MoSeS in P-6m2, at 300 K by r²SCAN+rVV10 -> cubic anharmonic force as a percentage of the harmonic force at classical thermal displacements 12, four-phonon scattering as a percentage of all scattering of heat-carrying phonons 2, tunnelling contribution as a percentage of thermal conductivity 0.00
CaPd(CO3)2 in R-3, 300 K by r2SCAN meta-GGA -> cutoff frequency for 50% of the phonon heat transport 65 1/cm, cutoff frequency for 90% of the phonon heat transport 168 1/cm
Rb2LiPO4 in Cmc2_1 by HSE06 hybrid DFT -> electronic part of the relative permittivity (ε_el) 2.40, refr. index 1.55, birefringence Δn 0.005, normal-incidence reflectance below the band gap 0.046, electronic part of the polarisability (α_el) 9.44 Å³ per formula unit
D03 PrMg3 by r2SCAN meta-GGA -> temperature coefficient of resistance (TCR) at 300 K 0.36 % per K, 77 K resistivity 3.7 μΩ·cm, resistivity of a 8 nm nanowire along the most favorable of the three axes at 300 K 38 μΩ·cm, 300 K current-weighted mean free path of conduction electrons 8.6 nm, τ_Drude (300 K) 13 fs, Wiedemann–Franz electronic thermal conductivity at 300 K 36 W m-1 K-1
Mg4V2O9 in P-3c1 by r2SCAN meta-GGA -> square root of the per-axis mean-square displacement (MSD) of Mg at 0 K 0.051 angstrom, square root of the per-axis mean-square displacement (MSD) of V at 0 K 0.039 angstrom, square root of the per-axis mean-square displacement (MSD) of O at 0 K 0.054 angstrom
Mg4MnSe5 in I-4, 300 K by r²SCAN+rVV10 -> frequency ω at which the normalized cumulative κ_L of 100 nm grains reaches 50% 60 1/cm, frequency ω at which the normalized cumulative κ_L of 100 nm grains reaches 90% 114 1/cm
YScF6 in Fm-3m by r2SCAN meta-GGA (remark: without LO-TO splitting) -> ω_max(Γ) 618 1/cm
Ge3SeS2 in P21/m by r²SCAN+rVV10 -> calculated energy band gap 0.60 eV
Zn2GeAs4 in Pnma by r2SCAN meta-GGA -> rms displacement u_rms of Zn along [100] at T = 298 K 0.112 angstrom, rms displacement of Zn along the b axis at 298 K 0.122 angstrom, u_rms,∥c(Zn, 298 K) 0.104 angstrom, rms displacement u_rms of Ge along [100] at T = 298 K 0.096 angstrom, rms displacement of Ge along the b axis at 298 K 0.086 angstrom, u_rms,∥c(Ge, 298 K) 0.091 angstrom
Ag2AlBO4 in I-4 by r²SCAN with spin–orbit coupling (remark: The undoped crystal's own electrons and holes change the coefficient by 10 μV/K or more up to 10¹⁸ per cm³ at 900 K, and the second set's often at heavier doping and lower temperature too. Those values hang on the gap, and on giving electrons and holes the same relaxation time. r2SCAN usually makes a gap too narrow. HSE06 gives these bands a gap of 2.44 eV; The holes are so heavy that they may hop rather than move in bands, which the calculation assumes) -> intrinsic S_aa(900 K) -618 μV/K, c-axis Seebeck coefficient α_c (undoped, T = 900 K) -654 μV/K
Ca2NiTeO6 in P2_1/c by r²SCAN+U and HSE06 -> static relative permittivity 12.5
Ca3Ta2O8 in C2/c by r2SCAN meta-GGA -> wavenumber of the most intense infrared band 532 1/cm, IR intensity of the most intense mode 1094 km/mol, total intensity of the IR-active modes 11077 km/mol, ω_LO,max 789 1/cm